Computed values

orthorhombic (Pca2_1) HfO2(111) ferroelectric capacitor with Ru(0001) electrodes at zero bias, 6 cation planes thick, hcp Ru strained to fit the film, abrupt single-domain model, polarization counted from cubic fluorite, with 1/2 O added and 1/2 H added for each outermost cation at its top interface, polarized away from the top interface by r2SCAN+rVV10 (remark: not checked against measurements; includes any change in the interface's reconstruction) => energy change from the stoichiometric interface (relative to O2 and H2 at 0 K, uncorrected) -2.89 eV per OH added
a shorted capacitor of polar (Pca21) Hf0.5Zr0.5O2 (111) between Ir(111) electrodes, 6 cation planes thick, ordered alloy, fcc Ir strained to fit the film, abrupt single-domain model, polarization counted from cubic fluorite, with 1/2 O added and 1/2 H added for each outermost cation at its top interface, polarized toward the top interface by RPBE on r2SCAN+rVV10 geometries (remark: not checked against measurements; includes any change in the interface's reconstruction) => energy change from the stoichiometric interface (relative to O2 and H2 at 0 K, uncorrected) -2.00 eV per OH added